Crystal; Symmetry; System; Functional; Remark; Result
non-crystalline Al₂O₃ layer over a non-crystalline InGa₃Zn₂O₈ underlayer; -; "added S atom (bonded to 2 Al at 2.26 to 2.28 Å, 1 Ga at 2.47 Å and 1 In at 2.87 Å; 0.6 Å into the amorphous Al2O3 from the interface) at an O vacancy with added S (charge 0; 0.6 Å into the amorphous Al2O3 from the interface) in a stack"; r2SCAN ΔSCF on HSE06 geometries; "atoms' shifts narrowly missed their lab check; one small model of the interface; includes a wider rearrangement of the stack"; core-level S 2p3/2 binding energy (on a scale that puts the mean O 1s line of the amorphous Al2O3 at 531 eV, calibrated to one measured line of each element) 161.52 eV
amorphous 3:2:1 indium-gallium-zinc oxide; -; "Ga atom (neighbours O at 1.85, 1.88 and 1.89 Å; H at 1.64 Å; nearest metal Zn at 3.03 Å; 1.64 Å from the defect) at an O vacancy holding one H (charge +1; as H on metal; the missing O was bonded to 1 Ga and 3 Zn; nearest metals Ga at 1.8 Å, Zn at 2.1 Å, Zn at 2.4 Å, Zn at 2.5 Å and In at 3.2 Å)"; DFT-r2SCAN; "not checked against measurements; a learned potential made the glass; without the cell's charged background, about 0.2 eV higher per unit of positive charge; with the core hole its sign may differ"; "initial-state Ga 1s core-level shift (CLS) from the mean Ga binding energy in the defect-free film 0.29 eV; initial-state gallium 1s core-electron binding energy minus that of the same atom without the defect 0.34 eV"
V_Al near the Al₀.₅Ga₀.₅N/GaN(0001) interface, with the Al₀.₅Ga₀.₅N pseudomorphic; -; 1.6 Å into the Al0.5Ga0.5N from interface 1, the Ga face, (0001), of GaN against Al0.5Ga0.5N, at a site bonded to 4 N; TASK; "one site in one model; the same calculation in HSE06 missed its lab check"; "Hubbard U of the defect level, U_eff, with q = -1 as the middle charge state 0.43 eV; Hubbard U of the defect level, U_eff, with q = -2 as the middle charge state 0.38 eV"
Al₃N₄Y; Cm, #8; substitutional Si impurity at the N site (Si_N), an ordered alloy, on the 2a site with 4 Al neighbours at a mean 2.02 Å; r2SCAN with HSE06 band edges; "a lower state may be missing; an unsure finite-size correction; the host's gap may be too narrow; this method missed its lab check"; "(+4/+2) transition level above the valence band 1.67 eV; (+4/+2) transition level below the conduction band 2.04 eV"
C11b WSi₂ (103)[010] symmetric tilt grain boundary containing interstitial B; -; one solute atom per 1.00 nm²; DFT-r2SCAN; not checked against measurements; E_seg at the most stable site, relative to a bulk WSi₂ interstitial site (negative = bound) -1.44 eV
first TS of aqueous H₂O₂-mediated Si-Si bond oxidation in the silicon model cluster SiH(SiH₃)₂-SiH₃; -; "1 further explicit water, etchant at 1 mol/L, multistep oxidation; at this point: Si-O forms"; ωB97M-V/SMD//B3LYP-D4; -; "Si-Si Wiberg bond order (bond to the leaving group) 0.98; IAO charge on the central Si atom 0.00 e; IAO charge on the leaving Si 0.48 e"
ZnO (zinc monoxide); -; complex of a substitutional Li impurity at the Zn site and a substitutional In impurity at the Zn site (Li_Zn–In_Zn), charge 0, atom: O with 2 Zn at 1.96 Å, 1 Li at 2.00 Å and 1 In at 2.02 Å, 2.0 Å from the defect; PBEsol ΔSCF on r2SCAN geometries; such values missed their lab check; binding-energy shift of the O 1s photoemission peak from its position in the defect-free material -0.13 eV
amorphous In-Ga-Zn oxide (In:Ga:Zn = 1:1:2); -; "Zn atom (bonded to 4 O; 1.72 Å from the defect) at an O vacancy (charge +2; the missing O was bonded to 1 Ga and 3 Zn; nearest metals Zn at 1.7 Å, Zn at 2.4 Å, Ga at 2.4 Å, Zn at 3.0 Å and Ga at 3.3 Å)"; HSE06 on r2SCAN geometries; "such values missed their lab check; a learned potential made the glass; includes a lasting rearrangement of the glass"; ⁶⁷Zn quadrupolar coupling constant C_Q -19.7 MHz
4H-carborundum; -; substitutional Nb impurity at the Si site (Nb_Si), 4H polytype, charge 0, spin 1/2, on the quasi-cubic site of Si, about C1 symmetry, nucleus: Si with 4 C at 1.86 to 1.91 Å, 3.02 Å from the atom with the most spin; DFT-HSE06; "not fully relaxed; the isotropic part lacks core polarization"; "smallest-magnitude principal value of the ²⁹Si hyperfine tensor -40.1 MHz; intermediate-magnitude principal value of the ²⁹Si hyperfine tensor -40.9 MHz; largest-magnitude principal value of the ²⁹Si hyperfine tensor -44.6 MHz"
pristine bixbyite-type Y₂O₃(111); -; "surface Y atom (bonded to 5 O, and to O of the adsorbate; 0.8 Å below the adsorbate-free surface's top heavy atom) beside reacted acetylacetone (enol) (split into C5H7O2 (on Y) and H (on O)), coverage 0.52 per nm²"; HSE06 ΔSCF on r2SCAN+rVV10 geometries; "its lab check passed, but had no case like this; its calibration, in a metal, may not carry over; other products may be lower; less sure for a transition metal in a compound"; Y 3d5/2 BE (vs. E_vac of the adsorbate-free surface, one-point calibration to experiment) 161.24 eV
Fe(C₁₁H₁₆N)₂(s); -; molecular crystal, space group P21212, 2 formula units per primitive cell; rev-vdW-DF2; "this method missed its lab check on differences between like compounds; probably too high, as the crystal has no thermal expansion or disorder"; molar sublimation entropy Δ_subS_m(298 K, 1 bar) 230 J/(mol K)
SiHCl₃* → SiCl₃* + H* elementary reaction on Si-terminated IrSi ((011) facet, axes b < a < c) with an Ir precoverage of 19.1 per nm²; -; 1.57 nm² cell; harmonic transition-state theory on optB88-vdW//rev-vdW-DF2; "the same calculation in rev-vdW-DF2 missed its lab check on clean surfaces' barriers; the surface itself rearranges; it may split as it lands; may be too fast, as any rise to the separated fragments isn't counted; further bonds break past the saddle"; "log10(kf/s⁻¹) at 200 °C 9.3; log10(kf/s⁻¹) at 300 °C 9.9; log10(kf/s⁻¹) at 400 °C 10.2"